r²SCAN predicts that an O atom (bonded to 2 In and 2 Zn; 3.59 Å from the defect) at interstitial H (charge -1; as a hydroxyl; nearest metals Zn at 2.3 Å, Zn at 2.5 Å, In at 2.6 Å, In at 2.6 Å and Ga at 3.0 Å) in amorphous InGaZnO4 cooled from the melt at 3 K/ps (remark: not checked against measurements; a learned potential made the glass; it may ionize in a larger cell; metals trap two of the electrons, and in HSE06 such forms are almost never as stable as charge +1; without the cell's charged background, about 0.2 eV higher per unit of positive charge; with the core hole its sign may differ) has an initial-state O 1s core-level shift (CLS) from the mean O binding energy in the defect-free film of -0.61 eV and a change in the atom's initial-state O 1s binding energy on introducing the defect of -0.03 eV.